1. PdTe (space group P42/m): DFT-PBEsol mean density of states in a window of roughly ±0.4 eV centred on E_F 0.299 states/eV per atom